r²SCAN predicts that SrAuZn₂Ge (I4mm, no. 107) (keeping the CaAuZn₂Ge lattice) has a bulk resistivity at room temperature of 11.7 μΩ cm.